Simulation summary

Compound  Symmetry  Case  Functional  Remark  Thermoelectric power (TEP) at 600 K with doping of 1e+18 per cubic centimetre [uV/K]  Thermoelectric power (TEP) at 600 K with doping of 1e+19 per cubic centimetre [uV/K]  Thermoelectric power (TEP) at 600 K with doping of 1e+20 per cubic centimetre [uV/K]  Thermoelectric power (TEP) at 600 K with doping of 1e+21 per cubic centimetre [uV/K]
rhombohedral KPd₂O₃  R3̄m  positive charge carriers (holes)  r2SCAN+SOC  The undoped crystal's own electrons and holes change the coefficient by 10 μV/K or more up to 10¹⁹ per cm³ at 600 K and up to 10²⁰ at 900 K, and the second set's often at heavier doping and lower temperature too. Those values hang on the gap, and on giving electrons and holes the same relaxation time. r2SCAN usually makes a gap too narrow. HSE06 gives these bands a gap of 1.71 eV  213  374  285  127